First-principles data

An inhibitor layer of FC6H4NH2 (bound by FC6H4NH2 + OH* → C6H5NF* + H2O) on amorphous HfO₂ with 6.7 OH per 100 Å² of surface (simulation cell cross-section 1.19 nm²) was studied in optB88-vdW//r2SCAN+rVV10 (remark: r2SCAN+rVV10 missed its lab check on layers' densities and losses; one patch of a glass that a learned potential made), where its areal density at saturation (limit: no sites left, or further molecules bound more than 0.5 eV less strongly than the first) equals 4.2 molecules per nm².
H2 adsorbed on amorphous SiO2 with 4.1 OH per nm², carrying the product of O-H* + Ru(acac)2(CO)2 → O-Ru(acac)(CO)2* + Hacac (1.45 nm² periodic slab, gas held at 10 Pa) was studied in transition-state theory on optB88-vdW//r2SCAN+rVV10 (remark: not checked against measurements; one patch of a glass that a learned potential made; the precursor's own reaction is doubtful; the slab has a lower form), where its base-10 logarithm of the equilibrium fractional coverage of the intact adsorbate at 250 °C, without reactions equals -5.1.
Within transition-state theory on optB88-vdW//r2SCAN+rVV10, the reaction RuO4 → RuO3* + O* at a full inhibitor layer of 2,2,6,6-tetramethyl-3,5-heptanedione (enol) (bound by Hthd → C11H19O2* + ½ H2; 1.7 per nm²), less one molecule per cell, on clean TiN(100) (1.78 nm² periodic slab, gas held at 10 Pa) (remark: not checked against measurements; from a constrained structure, not a true saddle; its electronic state is in doubt; other bonds change too; with estimated vibrations) is found to have a log10 of the net rate per site in s⁻¹ at 150 °C, ignoring competing reactions of 4.3, a log10 of the net rate per site in s⁻¹ at 250 °C, ignoring competing reactions of 4.3 and a log10 of the net rate per site in s⁻¹ at 350 °C, ignoring competing reactions of 4.2.
The reaction HfCl4 → HfCl3* + Cl* at a full inhibitor layer of acetone (bound by acetone → C3H5O* + ½ H2; 4.7 per nm²) on clean W(110) (1.48 nm² periodic slab, gas held at 10 Pa) was studied in transition-state theory on r2SCAN+rVV10 (remark: not checked against measurements; from a constrained structure, not a true saddle; the top may be a constrained point on the way into the layer; with estimated vibrations), where its log10 of the first-order pre-exponential factor for reaction of the adsorbed species in s⁻¹ at 250 °C equals 12.1 and its log10 k_fwd (k_fwd in s⁻¹, adsorbed reactant) at 250 °C equals 9.5.
Within transition-state theory on optB88-vdW//r2SCAN+rVV10, the reaction Hf(MeCp)2Me2 → Hf(MeCp)2Me* + Me* (Hf(MeCp)2Me2 = dimethylbis(methylcyclopentadienyl)hafnium) on clean Ru(0001) (1.57 nm² periodic slab, gas held at 10 Pa) (remark: r2SCAN+rVV10 missed its lab check on sticking probabilities; a higher saddle may lie on the way; a lower path may exist; the adsorbed molecule has a nearly broken bond; with estimated vibrations) is found to have a log10 k_fwd (k_fwd in s⁻¹, adsorbed reactant) at 250 °C of 11.2.
Within HSE06-D3(BJ)//r2SCAN+rVV10, diethylzinc adsorbed on a full inhibitor layer of aniline (bound by aniline + OH* → C6H6N* + H2O; 4.5 per nm²), less one molecule per cell, on amorphous Al₂O₃ with 7.2 OH per 100 Å² of surface (simulation cell cross-section 1.11 nm²) (remark: not checked against measurements; crowded by its periodic images; one patch of a glass that a learned potential made; the slab has a lower form) is found to have an E_ads of the molecule (negative = bound) of -0.63 eV.
Mo(CO)6 adsorbed on bare Cu(100) (1.01 nm² cell) was studied in r2SCAN+rVV10, where its E_ads of the molecule (negative = bound) equals -0.49 eV.